Calculated properties

r2SCAN+rVV10 run on HfO2(-111) (monoclinic, hydroxylated, 2.3 terminal OH + 2.3 bridging OH + 2.3 H2O per nm²), C atom (bonded to O and 2 C, and to O of the surface) of intact adsorbed hexafluoroacetylacetone (enol), θ = 0.76 nm⁻² (remark: at best metastable, as a reacted form is lower; a bond of the surface opens) finished: carbon–oxygen bond length = 1.41 Å, shortest C-C bond distance = 1.51 Å, largest bond length d(C–C) = 1.55 Å, d(C–O_surf) = 1.39 Å, vertical position with respect to the top non-H surface atom prior to adsorption = 0.4 Å
r2SCAN+rVV10 run on α-cristobalite SiO2(101) with 4.9 single silanols per nm², band of the bend of OH bonded to Si (mixed with the Si-O stretch of OH bonded to Si; motion of the slab's own bonds; the 2nd highest in wavenumber of 3 such; one mode per cell) at the reacting site before the step Hf-O-H* + ZrCl4 → Hf-O-ZrCl3* + HCl (earlier: HfCl4 binds at O-H and loses Cl as HCl, then H2O replaces the grafted group's Cl with OH, releasing HCl (three times)), 1.6 nm² cell finished: proportion of the band due to the named motion = 66 %